Computed values

We ran PBE0-D3(BJ)/SMD//B3LYP-D4 on the breaking by OH⁻ in the presence of N(CH3)4⁺, in water, of the Si-Si bond of an edge SiH2-Si on a ten-atom silicon cage capped with H (a (100)-face cluster model of silicon) (3 additional explicit water molecules, 1 M preassociated etchant, associative pathway) (remark: this method missed its lab check; the change with temperature is unreliable) and found that its log10 of the Eyring rate per bond in s⁻¹ (80 °C, 1 mol/L of preassociated etchant) is 4.6.
We ran PBE0-D3(BJ)/SMD//B3LYP-D4 on the aqueous cleavage of the Cd-S bond of Cd(OH)(H2O)2-SH (a cluster model of CdS) by acid hydrolysis with H3O⁺ (3 further explicit waters, etchant at 1 mol/L, hydrolysis) (remark: this method missed its lab check; the change with temperature is unreliable; the metal has fewer neighbors than in many solids, so may react far more easily than its film; the metal may hold too few waters; ωB97M-V's barriers on metals are below measured ones) and found that its log10 of the Eyring rate per bond in s⁻¹ (80 °C, 1 mol/L of etchant) is 4.4 and its log10 of the Eyring rate per bond in s⁻¹ (160 °C, 1 mol/L of etchant) is 6.0.
When the wet-etch step in which aqueous OH⁻ breaks the Si-Ge bond of the SiGe cluster model Si(GeH3)(OH)2-GeH3 (2 extra explicit H2O, [etchant] = 1 M, associative pathway) is calculated with ωB97M-V/C-PCM//B3LYP-D4 (remark: this method missed its lab check; the change with temperature is unreliable; ωB97M-V's barriers for Ge and SiGe are far above those from measured etch rates), the log10 of the Eyring rate per bond in s⁻¹ (80 °C, 1 mol/L of etchant) is 5.3.
When H3PO4-mediated Si–Ge bond hydrolysis in SiH2(OH)–GeH3 (SiGe cluster model) in water (direct reaction in 1 M etchant without forming an adduct, 3 extra explicit solvent waters) is calculated with r²SCAN-D4/SMD//B3LYP-D4 (remark: this method missed its lab check; the change with temperature is unreliable; ωB97M-V's barriers for Ge and SiGe are far above those from measured etch rates), the log10 of the Eyring rate per bond in s⁻¹ (80 °C, 1 mol/L of etchant) is -2.4 and the log10 of the Eyring rate per bond in s⁻¹ (160 °C, 1 mol/L of etchant) is -1.3.
We ran LC-ωPBE-D3(BJ)/SMD//B3LYP-D4 on HF-induced Si–O bond scission in Si(CH3)(OH)2–OSiH3 (low-k OSG cluster model) in water (no added explicit waters, c(etchant) = 1 mol dm⁻³, via an associative pathway) (remark: this method missed its lab check; the change with temperature is unreliable) and found that its log10 of the Eyring rate per bond in s⁻¹ (80 °C, 1 mol/L of etchant) is -2.8.
When Si-Si bond oxidation in an aqueous medium with ClO⁻ as the oxidant (silicon represented by a Si(SiH3)2F-SiH3 cluster) (stepwise oxidative pathway, 1 M etchant, 3 added explicit waters) is calculated with PBE0-D3(BJ)/SMD//B3LYP-D4 (remark: this method missed its lab check; the change with temperature is unreliable; rough, as its top isn't a saddle; only the oxidant's O transfer was searched, and its Cl transfer may be much faster), the log10 of the Eyring rate per bond in s⁻¹ (80 °C, 1 mol/L of etchant) is 5.4.
We ran r²SCAN-D4/SMD//B3LYP-D4 on the aqueous oxidation of the Ge-Ge bond of GeH2(OH)-GeH3 (a cluster model of germanium) by H2O2 with F⁻ (3 further explicit waters, etchant at 1 mol/L, its parts already together, one-step oxidation) (remark: this method missed its lab check; the change with temperature is unreliable; ωB97M-V's barriers for Ge and SiGe are far above those from measured etch rates) and found that its log10 of the Eyring rate per bond in s⁻¹ (80 °C, 1 mol/L of preassociated etchant) is -1.6.
When aqueous-phase Si–N bond scission by F⁻/NH4⁺ in the SiN_x model cluster Si(NHSiH3)(NH2)2-NH2 (3 additional explicit water molecules, 1 M preassociated etchant, associative pathway) is calculated with r²SCAN-D4/SMD//B3LYP-D4 (remark: this method missed its lab check; the change with temperature is unreliable; ωB97M-V's Si-N barriers are far below those from measured etch rates), the log10 of the Eyring rate per bond in s⁻¹ (80 °C, 1 mol/L of preassociated etchant) is 6.1.